DFT results

formula & space group & system & theory & remark & result \\
\hline
CsO$_4$Rb$_2$Re & #82 & +2.4% isotropic strain within the (001) plane & DFT-PBEsol & - & energy relative to the unstrained structure 3.834 meV atom⁻¹; mean in-plane stress (negative in compression) 1.183 GPa \\
Ca$_4$SSe$_3$ & #65 & -1.2% isotropic strain within the (001) plane & PET-OMAD-S (machine-learned potential) & - & energy relative to the unstrained structure 2.459 meV atom⁻¹; mean in-plane stress (negative in compression) -1.350 GPa \\
AlCdSbSe & #160 & -3% isotropic strain within the (0001) plane & optB88-vdW & - & energy relative to the unstrained structure 16.39 meV atom⁻¹; mean in-plane stress (negative in compression) -3.035 GPa \\
GeLi$_2$PbS$_3$Se & #8 & -2% isotropic strain within the (010) plane & DFT-PBEsol & - & energy relative to the unstrained structure 4.181 meV atom⁻¹; mean in-plane stress (negative in compression) -1.641 GPa \\
Al$_2$InN$_3$ & #156 & uniaxial [0001] strain of +2% & PET-OMat-S (machine-learned potential) & - & energy relative to the unstrained structure 5.071 meV atom⁻¹; stress along the uniaxial loading direction (positive for tension) 6.664 GPa \\
BaCu$_2$F$_2$S$_2$Sr & #99 & +1.2% shear deformation between [110] and [001] & r²SCAN+D4 & - & energy relative to the unstrained structure 0.328 meV atom⁻¹; τ 0.496 GPa \\
AgCNS & #58 & -0.75% isotropic strain within the (001) plane & DFT (LDA) & - & energy relative to the unstrained structure 0.260 meV atom⁻¹; mean in-plane stress (negative in compression) -0.285 GPa \\
MgS$_6$Sr$_5$ & #12 & uniaxial [010] strain of +2.4% & DFT-PBEsol & - & energy relative to the unstrained structure 3.374 meV atom⁻¹; stress along the uniaxial loading direction (positive for tension) 1.789 GPa \\
SrAsH & P21/m & +0.8% biaxial strain in the (010) plane & DFT-r2SCAN & - & energy relative to the unstrained structure 0.606 meV atom⁻¹; mean in-plane stress (negative in compression) 0.538 GPa \\
InLuScZn & #139 & +3% isotropic strain within the (110) plane & PET-MAD-S 1.6 (machine-learned potential) & - & energy relative to the unstrained structure 10.58 meV atom⁻¹; mean in-plane stress (negative in compression) 2.603 GPa \\
α-dibismuth tritelluride & - & uniaxial [1$\bar{1}$00] strain of -3.6% & DFT (LDA) & - & energy relative to the unstrained structure 6.772 meV atom⁻¹; stress along the uniaxial loading direction (positive for tension) -1.789 GPa \\
Bi$_2$Na$_2$O$_2$SSe & #99 & uniaxial [001] strain of -1.5% & BLYP & - & energy relative to the unstrained structure 1.124 meV atom⁻¹; stress along the uniaxial loading direction (positive for tension) -1.032 GPa \\
GeHf$_2$ & #140 & -2% isotropic strain within the (001) plane & HISS & doubtful & energy relative to the unstrained structure 13.90 meV atom⁻¹ \\
RbScTe$_2$ & #194 & +1.6% isotropic strain within the (0001) plane & DFT (LDA) & - & energy relative to the unstrained structure 2.791 meV atom⁻¹; mean in-plane stress (negative in compression) 1.019 GPa \\
Ag2ZnSiS4 & Pc & -1% uniaxial strain along [001] & DFT (LDA) & - & energy relative to the unstrained structure 0.336 meV atom⁻¹; stress along the uniaxial loading direction (positive for tension) -0.540 GPa \\
AgBr$_3$Pb & #6 & under biaxial strain of +2.4% in the (001) plane, other dimensions fixed & r²SCAN+rVV10 & - & energy relative to the unstrained structure 5.449 meV atom⁻¹; mean in-plane stress (negative in compression) 0.983 GPa \\